Calculated properties

HSE06 gives the SrNiO3(10-10) surface (space group P6_3mc) (film thickness 13.9 Å) a surface energy σ of 0.63 J m⁻².
r2SCAN gives the La6GaSb2(10-10) surface (space group P-62m) (film thickness 22.1 Å) a ⟨d_NN⟩ of 3.203 Å, a film thickness (nucleus to nucleus) of 20.57 Å and a separation of the closest pair of atoms of 3.056 Å.
r2SCAN predicts that a (010) film of Hf5TaC6 (about 15 Å thick ({110} on the underlying cubic axes), with B for the outermost C) has a vacuum work function of 4.22 eV.
MACE-MPA-0 (machine-learned potential) gives TiCoAl2 (space group R3m) a lowest q = 0 optical phonon frequency ν_opt (minus sign if imaginary) of 69.36 cm⁻¹.